{"compound": "Ni3Fe4Mn", "space_group": "No. 25", "method": "HSEsol", "remark": "doubtful: the cell isn't fully relaxed", "near-Fermi-level density of states (DOS, window half-width ≈ 0.2 eV) [states/eV per atom]": 0.260, "spin polarization around the Fermi energy [%]": -4.31, "largest local spin magnetic moment μ_spin [μ_B]": 3.861}
{"compound": "HgPb3Te4", "space_group": "No. 123", "system": "P = 2 GPa", "method": "HSE06", "remark": "doubtful: the average over energy may be far from the value at the Fermi level itself, and can even change the other way", "near-Fermi-level density of states (DOS, window half-width ≈ 0.2 eV) [states/eV per atom]": 0.225}
{"compound": "CoRb2F4", "space_group": "No. 139", "system": "under uniaxial strain of -2% in the [110] direction", "method": "r2SCAN", "near-Fermi-level density of states (DOS, window half-width ≈ 0.2 eV) [states/eV per atom]": 0.592, "spin polarization around the Fermi energy [%]": -100, "largest local spin magnetic moment μ_spin [μ_B]": 2.748, "tension-positive uniaxial stress [GPa]": -1.543}
{"compound": "CoN", "space_group": "F-43m", "system": "+2% biaxial strain in the (110) plane", "method": "r2SCAN", "near-Fermi-level density of states (DOS, window half-width ≈ 0.2 eV) [states/eV per atom]": 0.722, "⟨v_F⟩ [10⁵ m/s]": 4.900, "energy difference ΔE with respect to the unstrained lattice [meV atom⁻¹]": 6.533, "⟨σ_∥⟩ (tension positive) [GPa]": 5.800}
{"compound": "Mg3NbAu4", "space_group": "P4/mmm", "system": "+2% biaxial strain in the (001) plane, other dimensions held", "method": "HSE06", "near-Fermi-level density of states (DOS, window half-width ≈ 0.2 eV) [states/eV per atom]": 0.379, "energy difference ΔE with respect to the unstrained lattice [meV atom⁻¹]": 9.231, "⟨σ_∥⟩ (tension positive) [GPa]": 4.071}
{"compound": "CaCuO2", "space_group": "Cmmm", "system": "at 8 GPa", "method": "r2SCAN", "near-Fermi-level density of states (DOS, window half-width ≈ 0.2 eV) [states/eV per atom]": 0.265}
{"compound": "Dy2O2Se", "space_group": "No. 164", "method": "PBEsol", "near-Fermi-level density of states (DOS, window half-width ≈ 0.2 eV) [states/eV per atom]": 2.490, "spin polarization around the Fermi energy [%]": -99.97, "largest local spin magnetic moment μ_spin [μ_B]": 4.803, "measured": "ordered moment = 9 μB (for Dy, 1.5 K)"}
{"compound": "Ti2Ru2CoCuAl2", "space_group": "P-4m2", "method": "HSE06", "near-Fermi-level density of states (DOS, window half-width ≈ 0.2 eV) [states/eV per atom]": 0.258}